SCAN predicts that a sheet of BiSb3O2S4 (remark: doubtful: it includes the strain energy of another functional's geometry) has an energy of mixing from Sb2OS2 and Bi2OS2 as such sheets of 27.88 meV/atom.